Computed values

formula & system & theory & remark & O 1s chemical shift in binding energy, referenced to the average of all O sites in the defect-free film [eV] \\
\hline
amorphous InGaZnO4 quenched at 3 K/ps & O atom (neighbours Ga at 1.87 Å (which has 5 O), Ga at 1.89 Å (4 O), Zn at 2.00 Å (4 O), In at 2.24 Å (6 O)), pristine, quenched model 8 & LAK ΔSCF on r2SCAN geometries & not checked against measurements; a learned potential made the glass & 0.81 \\